Simulation summary

DFT (PBE) run on In2PN (P-4m2) finished: alloy formation enthalpy from the F-43m parent compounds InP and InN = 144.6 meV atom⁻¹